DFT results

| compound | symmetry | case | theory | remark | result |
|---|---|---|---|---|---|
| AlFe4Ta3Sb2(011) slab | Imm2, orthorhombic | ISPIN = 1 | r²SCAN | may be polar | surface energy per unit area 2.2 J/m² |
| Al35N36H3 | P3m1 | - | HSE | - | theoretical band gap 5.1 eV |
| Er4Mg3Si2 | P2/m | interstitial N | r²SCAN | 4f moments left out | N–host binding energy for a single guest atom 3.16 eV; relaxation volume Ω_rel of an interstitial nitrogen atom -0.7 Å3; change in the cell's net magnetic moment due to a single nitrogen interstitial 0.00 Bohr magnetons |
| RhY8Se7(401) slab | Cmmm, orthorhombic | - | r²SCAN | - | surface energy per unit area 0.7 J/m² |
| Co3V8O24 | P-1 | - | r²SCAN+U | - | site magnetic moment (max.) 2.96 Bohr magnetons; μ_0M 0.00 T; magnetic energy difference ΔE = E_other − E_FM (lowest-energy other order) -3 meV per magnetic atom |
| IrRhP | Pnma, orthorhombic | - | r²SCAN | - | magnetic moment 0.0 μB per atom |
| GeSi7C8 | P3m1 | - | G0W0 with spin-orbit coupling | - | theoretical band gap 3.5 eV |
| barium platinate | P6_3/mmc, hexagonal | - | r²SCAN | - | formation energy -1.6 eV atom⁻¹ |